Computed values

We ran r2SCAN on hexagonal AgAuGa2O4 (P-6m2) (at 300 kelvin) and found that its cubic forces at classical thermal displacements percent of harmonic is 16, its four phonon percent of heat carrying phonons scattering is 11 and its tunnelling percent of conductivity is 1. When trigonal Mg2ZnAs2 (P3m1) is calculated with r2SCAN (remark: signs depend on the cell's orientation), the piezoelectric strain coefficient (d15) is -34.0 pC/N, the piezoelectric strain coefficient (d22) is 4.2 pC/N, the piezoelectric strain coefficient (d31) is 6.4 pC/N and the piezoelectric strain coefficient (d33) is -19.8 pC/N. When triclinic FeV(PO4)2F2 (P-1) is calculated with r2SCAN+U (remark: without LO-TO splitting), the highest zone-center phonon frequency is 1121 cm⁻¹. We ran r2SCAN on monoclinic Bi2W3O10(TeO3)2 (C2/c) and found that its mean on site force constant (Bi) is 163 N/m, its mean on site force constant (W) is 749 N/m, its mean on site force constant (Te) is 432 N/m and its mean on site force constant (O) is 237 N/m.